Calculated properties

| Compound | Symmetry | Theory | Remark | Mixing enthalpy with respect to I4/mcm SrTiO3 and I4/mcm PbTiO3 [meV/atom] |
|---|---|---|---|---|
| SrPbTi2O6 | I-42m | PBEsol | doubtful: the cell and its end members may not have kept one structure | -0.730 |